As measured, undoped Al4C3 (R-3m) has a band gap of 3.0 eV (approximate value). We ran HSEsol on a neutral vacancy on the aluminum sublattice (site 2 of 2) in Al4C3 (C2/m) (under +1.2% of biaxial strain in the (11-20) plane, 28-atom cell) (remark: doubtful: the moment doesn't fit the electron count, so bands are partly filled on this k-mesh) and found that its calculated largest Eg near the Fermi energy is 2.085 eV, its calculated gap between the highest occupied and lowest unoccupied levels is 0.000 eV, its net spin magnetic moment per cell is 0.744 μB and its largest atomic spin magnetic moment is 0.098 μB.

We ran DFT-PBE on Cu2AgCo (P4/mmm) and found that its minimum optical phonon frequency ω_min at the Γ point (imaginary modes negative) is 88.69 1/cm.

We ran DFT-PBEsol on the (0001) A-type Lu2O3 surface (5.7 Å film) and found that its average nearest-neighbor distance is 2.228 Å, its geometric slab thickness excluding atomic radii is 4.163 Å and its shortest interatomic distance d_min is 2.158 Å.

When a strontium dopant on a barium site (site 2 of 2) in HfZr2Ba3O9 (P-3m1) (1 in 6) is calculated with MACE-MPA-0 (machine-learned potential), the substitution energy is 0.13 eV.

In the lab, bulk TiO2 (rutile, P42/mnm) shows a smallest direct gap of 3.2 eV. We ran DFT-HSE06 on the (100) rutile TiO2 surface (P4_2/mnm) (4.6 Å film) and found that its calculated smallest direct gap is 4.847 eV.

When the (010) ordered Sc0.5Ga0.5N surface (Pmc2_1) (5.9 Å film) is calculated with DFT-PBE, the electron affinity is 2.23 eV.

When TaScPb2O6 (Amm2) is calculated with BLYP, the calculated largest Eg near the Fermi energy is 3.029 eV and the calculated gap between the highest occupied and lowest unoccupied levels is 3.029 eV.

When a manganese dopant on a scandium site in ordered Sc0.8In0.2N (I4/m) (1 in 12) is calculated with WC (remark: doubtful: it includes the strain energy of another functional's geometry), the substitution energy is 4.34 eV.

We ran DFT-PBE on a neutral zinc antisite on the magnesium site in Zn2MgO3 (Cmc2_1) (24-atom cell) and found that its average outward movement of the atoms coordinating the defect site is 0.017 Å and its maximum atomic displacement in the host lattice is 0.028 Å.

We ran DFT-r2SCAN on a scandium dopant on a titanium site in TiSi (Cmmm) (1 in 16) (remark: doubtful) and found that its cell length b is 4.144 Å.

When the (110) NbP surface (I4_1md) (5.9 Å film) is calculated with DFT-PBEsol, the vacuum work function is 3.88 eV.

When a neutral tin antisite on the selenium site (next to 3 Sn) in PtSnSe4 (P-3m1) (24-atom cell, from the pure elements) is calculated with rev-vdW-DF2 (remark: doubtful: it includes the strain energy of another functional's geometry), the E_form is 0.91 eV.

We ran DFT-r2SCAN on a neutral vacancy on the tellurium sublattice in paratellurite (TeO2) (24-atom cell) and found that its average outward movement of the atoms coordinating the defect site is 0.369 Å and its maximum atomic displacement in the host lattice is 1.176 Å.

When In6P3SbAs2 (P31m) is calculated with optB86b-vdW (remark: doubtful: it includes the strain energy of another functional's geometry), the formation energy from the elements is -0.13 eV atom⁻¹.

We ran LDA (VWN) on 1T-NbSe2 and found that its average DOS within approximately ±0.4 eV of the Fermi level is 0.542 states/eV per atom.

Measurements on FeCo2Si (Fm-3m) find a = 5.64 Å (Heusler). We ran DFT-PBEsol on FeCo2Si (Fm-3m) and found that its cell parameter a is 5.549 Å.

We ran DFT-PBE on the (001) surface of MgMnGe (P4/nmm) (19.3 Å film) and found that its net magnetization is 0.67 μB/atom.

We ran DFT-PBE on an arsenic dopant on a germanium site (next to 2 Ge and 2 Si) in ordered Si0.5Ge0.5 (I-4m2) (under -0.8% of biaxial strain in the (001) plane, 1 in 15) and found that its substitution energy is 0.48 eV.

We ran DFT-r2SCAN on an antimony dopant on a germanium site in MoWGe2Si2 (Cmmm) (1 in 12) and found that its substitution energy is 1.60 eV.

When the (001) CrB-type CaSi surface (Cmcm) (3.9 Å film) is calculated with DFT-r2SCAN (remark: doubtful: it includes the strain energy of another functional's geometry), the surface energy is 0.91 J m⁻².

When the (100) surface of tetragonal ZrOS (P4/nmm) (3.6 Å film) is calculated with DFT (LDA) (remark: doubtful: it includes the strain energy of another functional's geometry), the surface energy is 0.95 J m⁻².

When W3Nb3C5 (Cm) is calculated with DFT (LDA) (remark: doubtful: it includes the strain energy of another functional's geometry), the formation energy from the elements is -0.31 eV atom⁻¹.

When a neutral interstitial copper atom in Cd4SrBaP4 (C2/m) (30-atom cell, from the pure elements) is calculated with SevenNet-0 (machine-learned potential), the E_form is 0.84 eV.

When a neutral phosphorus antisite on the mercury site in HgP4 (P2_1/c) (40-atom cell) is calculated with DFT-r2SCAN, the net spin magnetic moment per cell is 1 μB and the largest atomic spin magnetic moment is 0.202 μB.

We ran DFT-PBE on a carbon dopant on a nitrogen site (next to 2 B) in AlGa2B2N5 (Imm2) (1 in 25) and found that its net spin magnetic moment per cell is 1 μB and its largest atomic spin magnetic moment is 0.266 μB.

We ran PBE+D3(BJ) on the (100) Ga3AsSb2 surface (Imm2) (8.6 Å film) and found that its electron affinity is 3.97 eV.

When R-MnO2 is calculated with DFT-PBE (remark: not the ground state), the net magnetization is 1.00 μB/atom.

We ran DFT (LDA) on a neutral vacancy on the sulfur sublattice in Ga2Cu2SSe3 (C2) (32-atom cell, from the pure elements) (remark: doubtful: it includes the strain energy of another functional's geometry) and found that its E_form is 3.18 eV.

When a sheet of WMoTe3S is calculated with DFT-HSE06 (remark: doubtful), the electron affinity is 3.45 eV.

When MoV2O8 (Cm) is calculated with rVV10, the cell parameter a is 19.14 Å, the cell length b is 3.673 Å, the c-axis lattice parameter is 4.225 Å, the density is 3.643 g/cm^3, the average nearest-neighbor distance is 1.739 Å and the angle β between the conventional lattice vectors a and c is 90.01 deg.

When Ga2AsI (Cm) is calculated with rVV10, the cell volume per atom is 29.7 Å³/atom.

When the (100) monoclinic CoGe surface (C2/m) (17.4 Å film) is calculated with SevenNet-l3i5 (machine-learned potential), the surface energy is 1.60 J m⁻².